TiTc(100) [Pm-3m]/ScPt3(100) [Pm-3m] junction | r²SCAN+rVV10 | work of separation 4.12 J/m2 | shortest film–substrate distance 2.50 Å | Φ(TiTc) − Φ(ScPt3) -1.16 eV
ZnWO4(110) [P2/c]/Te(10-10) [P3121] junction | r²SCAN+rVV10 | work of separation 0.307 J/m2 | shortest film–substrate distance 2.73 Å | interface dipole (ID) 1.01 eV